Simulation summary

Hf3NiPd2Ga3 (P-6)
functional: DFT-r2SCAN
D(EF) with spin-orbit interaction: 0.20 per eV per atom

Y6AuSe5 (C2/m)
functional: DFT-r2SCAN
D(EF) with spin-orbit interaction: 0.29 per eV per atom

tetragonal Ca2Pd4GaSn3 (P-4m2)
functional: DFT-r2SCAN
D(EF) with spin-orbit interaction: 0.51 per eV per atom

monoclinic Rb3PaPu2Te6 (C2/m)
functional: r2SCAN+rVV10
D(EF) with spin-orbit interaction: 0.84 per eV per atom

Tl3NpTe4 (Cmmm)
functional: r2SCAN+rVV10
D(EF) with spin-orbit interaction: 0.46 per eV per atom

orthorhombic MnIn2SbO8 (Cmmm)
functional: r2SCAN+U
D(EF) with spin-orbit interaction: 0.17 per eV per atom

orthorhombic BaMgAuAl2 (Imm2)
functional: DFT-r2SCAN
D(EF) with spin-orbit interaction: 0.51 per eV per atom

tetragonal Mg2PtIn8 (P4/mmm)
functional: DFT-r2SCAN
D(EF) with spin-orbit interaction: 0.36 per eV per atom